gaseous AlCl3(NHMe2), name: trichloro(dimethylamine)aluminium; ωB97M-V//ωB97X-D3(BJ) (remark: not checked against measurements); vertical ionization energy: 10.82 eV; adiabatic ionization energy (the cation is in loosely held pieces): 9.64 eV
gaseous Ga(SiH3)3, name: tris(silyl)gallium; CCSD(T)//ωB97X-D3(BJ) (remark: not checked against measurements); vertical ionization energy: 9.13 eV; adiabatic ionization energy: 8.29 eV; vertical electron affinity: 1.19 eV; adiabatic electron affinity: 1.46 eV; anion vertical detachment energy: 1.98 eV
gaseous SiCl(NH2), name: amidochlorosilicon; B2GP-PLYP-D3(BJ)//ωB97X-D3(BJ) (remark: not checked against measurements); vertical ionization energy: 9.42 eV; adiabatic ionization energy: 8.88 eV; adiabatic electron affinity: 0.14 eV; anion vertical detachment energy: 1.07 eV
gaseous AlMe2Br, name: bromodimethylaluminium; ωB97M-V//ωB97X-D3(BJ); vertical ionization energy: 9.98 eV; adiabatic ionization energy: 9.44 eV
gaseous Si(CF3)Cl3, name: trichloro(trifluoromethyl)silane; PBE0-D3(BJ)//ωB97X-D3(BJ) (remark: not checked against measurements); vertical ionization energy: 11.65 eV; adiabatic ionization energy: 10.62 eV; anion vertical detachment energy: 3.01 eV
gaseous SnBr3, name: tin tribromide; B2GP-PLYP-D3(BJ)//ωB97X-D3(BJ) (remark: not checked against measurements); vertical ionization energy: 9.00 eV; adiabatic ionization energy: 8.23 eV; vertical electron affinity: 3.31 eV; adiabatic electron affinity: 4.04 eV; anion vertical detachment energy: 4.40 eV
gaseous N2H, name: diazenyl radical; PBE0-D3(BJ)//ωB97X-D3(BJ) (remark: not checked against measurements; the neutral has a lower form); vertical ionization energy: 9.60 eV; adiabatic electron affinity (the anion is in loosely held pieces): 0.73 eV
gaseous ReO(NMe2), name: (dimethylamido)oxorhenium; r2SCAN-D4//ωB97X-D3(BJ) (remark: not checked against measurements); vertical ionization energy: 7.18 eV; adiabatic ionization energy: 7.14 eV; vertical electron affinity: 0.93 eV; adiabatic electron affinity: 1.14 eV; anion vertical detachment energy: 1.40 eV
gaseous GeH(SiH3), name: hydrido(silyl)germanium; B2GP-PLYP-D3(BJ)//ωB97X-D3(BJ); vertical ionization energy: 8.71 eV
gaseous RuCpH, name: (cyclopentadienyl)hydridoruthenium; CCSD(T)//ωB97X-D3(BJ) (remark: not checked against measurements); vertical ionization energy: 7.49 eV; adiabatic ionization energy: 7.21 eV; vertical electron affinity: 0.47 eV
gaseous CH2OH, name: hydroxymethyl radical; CCSD(T)//ωB97X-D3(BJ) (remark: not checked against measurements); vertical ionization energy: 7.99 eV
gaseous SnMe(CF3), name: methyl(trifluoromethyl)tin; r2SCAN-D4//ωB97X-D3(BJ) (remark: not checked against measurements); vertical ionization energy: 8.75 eV; adiabatic ionization energy: 8.35 eV; vertical electron affinity: 1.45 eV; adiabatic electron affinity: 1.59 eV; anion vertical detachment energy: 1.63 eV
gaseous SiH2(OiPr), name: dihydrido(isopropoxo)silicon; PBE0-D3(BJ)//ωB97X-D3(BJ) (remark: not checked against measurements); vertical ionization energy: 7.89 eV; adiabatic ionization energy: 6.88 eV; vertical electron affinity: 0.45 eV; adiabatic electron affinity: 1.20 eV; anion vertical detachment energy: 1.89 eV
gaseous IrO2Br, name: bromodioxoiridium; B2GP-PLYP-D3(BJ)//ωB97X-D3(BJ) (remark: not checked against measurements); vertical ionization energy: 10.08 eV; adiabatic ionization energy: 10.06 eV; vertical electron affinity: 1.78 eV; adiabatic electron affinity: 2.34 eV; anion vertical detachment energy: 3.31 eV
gaseous InMeF2, name: difluoro(methyl)indium; r2SCAN-D4//ωB97X-D3(BJ) (remark: not checked against measurements); vertical ionization energy: 11.12 eV; adiabatic ionization energy: 10.26 eV; vertical electron affinity: 0.38 eV; adiabatic electron affinity: 1.49 eV; anion vertical detachment energy: 2.38 eV
gaseous MoHCl4, name: tetrachlorohydridomolybdenum; CCSD(T)//ωB97X-D3(BJ) (remark: not checked against measurements); vertical ionization energy: 8.73 eV; adiabatic ionization energy (the cation is rearranged): 8.23 eV; vertical electron affinity: 2.86 eV; adiabatic electron affinity: 3.55 eV; anion vertical detachment energy: 3.89 eV